{"formula": "monoclinic zirconia", "case": "interstitial N atom (N_i), charge -2, spin 1/2, about C1 symmetry, nucleus: Zr with 7 O at 2.08 to 2.40 Å and 1 N at 2.12 Å, 2.12 Å from the atom with the most spin", "xc": "HSE06", "remark": "this charge is never the stable one; the isotropic part lacks core polarization", "⁹¹Zr anisotropic hyperfine coupling constant b (A∥ = a + 2b) [MHz]": 0.25}
{"formula": "HZO", "sg": "Pc, #7", "case": "Hf vacancy (V_Hf), polar orthorhombic phase, Hf and Zr in alternate (001) planes, charge -1, spin 1/2, about C1 symmetry, nucleus: Zr with 7 O at 2.02 to 2.42 Å, 2.42 Å from the atom with the most spin", "xc": "r2SCAN on HSE06 geometries", "remark": "the state is in doubt; the isotropic part lacks core polarization; in a test radical the isotropic part was over 25% off the all-electron value", "⁹¹Zr anisotropic hyperfine coupling constant b (A∥ = a + 2b) [MHz]": -1.63}